DFT results

Calculations on the (001) surface of VIr2 [I41/amd] (5.8 Å film) with DFT (LDA) yield a work function of 5.38 eV.
With hybrid DFT (HSE06), we obtain for W2ZrHfC4(010) surface [C2/m, no. 12] (film thickness 7.9 Å) a work function of 3.60 eV.
Calculations on NiSrSi2(11-20) surface [R3m, no. 160] (film thickness 9.7 Å) with hybrid DFT (HSE06) yield a work function of 3.36 eV.
Calculations on a sheet of Sn2Te3 [R-3m] (1 layer) with hybrid DFT (HSE06) (remark: doubtful) yield a work function of 4.93 eV.
With r²SCAN+rVV10+SOC, we obtain for Al4GaIr(010) surface [I4_1/amd, no. 141] (film thickness 6.3 Å) a work function of 4.62 eV.
With DFT (PBEsol), we obtain for the (10-11) surface of Mo3N2 [R-3m] (4.9 Å film) a work function of 4.59 eV.
With SG4, we obtain for GaScMg(10-10) surface [P-62m, no. 189] (film thickness 12.0 Å) a work function of 3.37 eV.
Calculations on a (0001)-cut slab of Sn3Cu2 (roughly 8 Å in thickness, outermost Cu sites occupied by Au) with DFT (PBEsol) yield a work function of 4.37 eV.
With WC, we obtain for Al2Ga2Ca(100) surface [P4/nmm, no. 129] (film thickness 8.6 Å) a work function of 3.94 eV.
Calculations on Ir2Sc4Si(11-20) surface [R-3m, no. 166] (film thickness 11.3 Å) with hybrid DFT (HSE06) yield a work function of 3.64 eV.
Calculations on Cu2CaSi(10-10) surface [R-3m, no. 166] (film thickness 4.7 Å) with DFT (PBEsol) yield a work function of 3.14 eV.
With hybrid DFT (HSE06), we obtain for the (001) surface of MoCo8 [I4/mmm] (3.5 Å film) (remark: doubtful) a work function of 4.03 eV.
With vdW-DF2, we obtain for the (101) surface of Ag2Cu5 [I4/mmm] (8.2 Å film) a work function of 4.82 eV.
Calculations on the (110) surface of Ni4CuAl3 [P4/mmm] (4.1 Å film) with DFT (PBEsol) yield a work function of 4.70 eV.
With DFT (PBEsol), we obtain for Zn2La3Sr(101) surface [P4/mmm, no. 123] (film thickness 14.5 Å) a work function of 3.08 eV.
With DFT (r2SCAN), we obtain for the (110) surface of CaScZnGa [F-43m] (12.2 Å film) a work function of 3.37 eV.
Calculations on GaZn2Ag(11-20) surface [R3m, no. 160] (film thickness 8.7 Å) with TM yield a work function of 4.14 eV.
Calculations on a (11-20)-cut slab of PtY2Te (thickness ≈ 12 Å, indices referred to the ordered cell, Ni substituted for the outermost Pt) with DFT (PBEsol) yield a work function of 3.34 eV.
With DFT (r2SCAN), we obtain for InMgBa4(110) surface [P4/mmm, no. 123] (film thickness 9.0 Å) a work function of 2.56 eV.
Calculations on the (10-10) surface of Sr6ZnBi2 [P-62m] (15.3 Å film) with BEEF-vdW yield a work function of 2.74 eV.
Calculations on PdHfSb(010) surface [Pnma, no. 62] (film thickness 10.9 Å) with DFT (PBEsol) yield a work function of 4.22 eV.
With optPBE-vdW, we obtain for W4NbTa(11-20) surface [P-3m1, no. 164] (film thickness 9.0 Å) a work function of 4.78 eV.
With r²SCAN+SOC, we obtain for the (110) surface of La4CuZn [P4/mmm] (10.5 Å film) a work function of 2.78 eV.
With DFT (PBEsol), we obtain for Y4SeS2(10-11) surface [R-3m, no. 166] (film thickness 10.0 Å) a work function of 3.46 eV.